AuSiY (space group P-62m, No. 189) was studied in PET-OMat-S (machine-learned potential), where its lowest optical phonon at the zone centre (negative if imaginary) equals 46.96 cm⁻¹.
Pb2BiNbO6 (space group C2/m) was studied in PBEsol, where its lowest optical phonon at the zone centre (negative if imaginary) equals -68.92 cm⁻¹, its mean electronic relative permittivity equals 7.771 and its long-wavelength refractive index (mean over directions) equals 2.788.
Within rev-vdW-DF2, CdI2-type HfTe2 (at 1 GPa) is found to have a lowest optical phonon at the zone centre (negative if imaginary) of 93.19 cm⁻¹.
RuAgGaAl (space group F-43m) was studied in HSE06, where its lowest optical phonon at the zone centre (negative if imaginary) equals 113.9 cm⁻¹.
Within PBEsol, CdIn2O6Zn2 (space group R3m, No. 160) (-3% biaxial strain in the (11-20) plane) is found to have a lowest optical phonon at the zone centre (negative if imaginary) of 35.35 cm⁻¹.
CuInNi2 (space group Fm-3m, No. 225) was studied in PBEsol, where its lowest optical phonon at the zone centre (negative if imaginary) equals 166.7 cm⁻¹.
Within HSE06, ordered ZrIn0.5Ga0.5 (space group P4/mmm, No. 123) is found to have a lowest optical phonon at the zone centre (negative if imaginary) of 97.03 cm⁻¹.
rhombohedral CNi3 (-1% uniaxial strain along [11-20]) was studied in r2SCAN, where its lowest optical phonon at the zone centre (negative if imaginary) equals 133.7 cm⁻¹.
Within HSE06, Co2CsP2 (space group I4/mmm, No. 139) (+1.6% uniaxial strain along [001]) is found to have a lowest optical phonon at the zone centre (negative if imaginary) of 68.55 cm⁻¹.
AgCu2Sn4 (space group R-3m) was studied in r2SCAN, where its lowest optical phonon at the zone centre (negative if imaginary) equals 53.90 cm⁻¹.
Within PBEsol, Al4Ni3Ru (space group P4/mmm, No. 123) is found to have a lowest optical phonon at the zone centre (negative if imaginary) of 110.2 cm⁻¹.
ordered AlP0.25As0.75 (space group R3m, No. 160) (+1% biaxial strain in the (0001) plane) was studied in PBEsol, where its lowest optical phonon at the zone centre (negative if imaginary) equals 59.38 cm⁻¹, its mean lattice thermal conductivity at 300 K equals 43.99 W/(m K), its lattice thermal conductivity across the c axis at 300 K equals 48.76 W/(m K) and its mean lattice thermal conductivity at 300 K with a single isotope of each element equals 43.99 W/(m K).
Zr2PtCuAl4 (space group Amm2) was studied in PET-MAD-S 1.6 (machine-learned potential), where its lowest optical phonon at the zone centre (negative if imaginary) equals 108.9 cm⁻¹.
Within PBEsol, As2CaLaPd2 (space group P-3m1, No. 164) is found to have a lowest optical phonon at the zone centre (negative if imaginary) of 58.78 cm⁻¹.
Within r²SCAN+D3(BJ), Sc2CF2 (space group R-3m) (+1.5% biaxial strain in the (0001) plane) is found to have a lowest optical phonon at the zone centre (negative if imaginary) of 171.4 cm⁻¹.
Within PET-OMat-S (machine-learned potential), AsB2In2N3 (space group Pmm2, No. 25) is found to have a lowest optical phonon at the zone centre (negative if imaginary) of -251.3 cm⁻¹.